Calculated properties

Crystal & Symmetry & Theory & Compression modulus [GPa] \\
\hline
ordered ZnSn$_{0.75}$Ge$_{0.25}$N$_{2}$ & P1 & PET-OMat-S+D3(BJ) (machine-learned potential) & 145 \\